With HSE06, we obtain for O substituting for N (next to 1 Al and 5 Sc) in YSc3Al2N6 (space group Cm) (4.17% O) a calculated maximum bandgap in the neighbourhood of the Fermi energy of 1.596 eV and a calculated E_LUMO − E_HOMO of 0.000 eV.
With r2SCANh, we obtain for CdHg4As2I4 (space group P21) a calculated maximum bandgap in the neighbourhood of the Fermi energy of 1.535 eV and a calculated E_LUMO − E_HOMO of 1.535 eV.
With WC, we obtain for CuMoO4-III (remark: not the ground state; doubtful: the run may have ended in a false, metastable or unconverged electronic or spin state) a calculated maximum bandgap in the neighbourhood of the Fermi energy of 1.325 eV and a calculated E_LUMO − E_HOMO of 0.000 eV.
Calculations on Cl replacing Se (site 2 of 4) in KAsSe2 (space group Cc, no. 9) (sublattice concentration 1/16) with mBEEF (remark: doubtful) yield a calculated maximum bandgap in the neighbourhood of the Fermi energy of 0.667 eV.